* PtAu2Ga6 in Immm: r²SCAN bulk modulus 90 GPa
* CaF₉Fe₃ in P2₁/m, #11: r2SCAN+U bulk modulus 70 GPa